Calculated properties

1. the reaction cyclo[C(C(CH2)(CH3))CH(O)CHC(CH2)CHCH]* + O* → cyclo[C(C(CH2)2)CH(O)CHC(CH2)CHCH]* + OH* on Ru(0001): rev-vdW-DF2 (remark: not checked against measurements) reaction energy (each species adsorbed separately) 0.07 eV
2. reaction MoO2(CH3)Br* + H* → MoO2Br* + CH4* on the Mo(321) surface: r2SCAN+rVV10//rev-vdW-DF2 (remark: this method puts whole depositions too far uphill) reaction energy (each species adsorbed separately) 0.31 eV
3. amorphous SiO2 with 4.1 OH per nm², reaction O-H* + Mo(PhEt)2 → O-Mo(PhEt)(PhEt·H)* (Mo(PhEt)2 = bis(ethylbenzene)molybdenum) at a full inhibitor layer of (dimethylamino)trimethylsilane (bound by SiMe3(NMe2) + H* → SiC3H9* + C2H7N; 2.8 per nm²), less one molecule per cell,, 1.45 nm² cell: r2SCAN+rVV10 (remark: not checked against measurements; one patch of a glass that a learned potential made; the slab has a lower form) reaction energy (from the separated reactants to the adsorbed products) -0.07 eV
4. the reaction AlCl2* → AlCl* + Cl* on Co(0001): optB88-vdW//rev-vdW-DF2 (remark: this method puts whole depositions too far uphill) reaction energy (each species adsorbed separately) -0.24 eV
5. pristine W(110), reaction [C2H5O]* + MoCl5 → Cl* + [C2H5O]MoCl4* at a full inhibitor layer of ethanol (bound by EtOH → C2H5O* + ½ H2; 6.7 per nm²), less one molecule per cell,, simulation cell cross-section 1.48 nm²: r2SCAN+rVV10 (remark: not checked against measurements; the reference layer relaxed to a lower form) reaction energy (from the separated reactants to the adsorbed products) -3.78 eV
6. the reaction Ta(NH)F2* → Ta(HF)NF* on N-terminated ε-TaN(10-11): rev-vdW-DF2 (remark: this method puts whole depositions too far uphill) reaction energy (each species adsorbed separately) 1.78 eV
7. reaction Pt(CH3)2(Cp)* → Pt(CH3)2* + (Cp)* on Si-terminated PtSi(011) (axes b < a < c): rev-vdW-DF2 (remark: this method puts whole depositions too far uphill; a pose with a barely broken bond is lower) reaction energy (each species adsorbed separately) -0.56 eV
8. *PH2 → *PH + *H over Rh(111): RPBE//rev-vdW-DF2 (remark: not checked against measurements) reaction energy (each species adsorbed separately) -0.58 eV
9. *CH3C → *CH2C + *H over Ir(211): optB88-vdW//rev-vdW-DF2 (remark: not checked against measurements) reaction energy (each species adsorbed separately) -0.09 eV
10. step Al(acac)Cl_ads → Al(acac)_ads + Cl_ads on the Al/Rh-terminated RhAl(110) slab, acac: acetylacetonate: r2SCAN+rVV10//rev-vdW-DF2 (remark: this method puts whole depositions too far uphill) reaction energy (each species adsorbed separately) 0.21 eV
11. surface product of Ru(CpEt)2 + O-H* → O-Ru(CpEt)* + HCpEt on a-Ta2O5 with 4.7 OH sites per square nanometer, reaction Ru(EtCp)* + H2 → RuH* + EtCpH, simulation cell cross-section 1.27 nm²: ωB97M-V//r2SCAN+rVV10 (remark: not checked against measurements; a structure isn't fully relaxed; one patch of a glass that a learned potential made; other bonds change too; the slab has a lower form) reaction energy (from the separated reactants to the separated products) 4.09 eV, desorption energy of the gaseous product 3.69 eV